{"formula": "CsTlMo2F6", "sg": "C2", "xc": "r2SCAN+U", "largest atomic moment [μB]": 2.22, "magnetisation [T]": 0.00, "lead of parallel spins over the best other order [meV per magnetic atom]": -9}
{"formula": "NaBaInP2", "sg": "I-4m2", "xc": "HSEsol", "net moment [μB/atom]": 0.00}
{"formula": "La4Sn2ICl3", "sg": "P3m1", "xc": "r2SCAN+rVV10", "net moment [μB/atom]": 0.00}
{"formula": "LaIrH6", "sg": "R-3m", "xc": "PBE", "density [g/cm³]": 7.16, "energy above competing phases [meV/atom]": -125, "cohesive energy [eV/atom]": 3.56}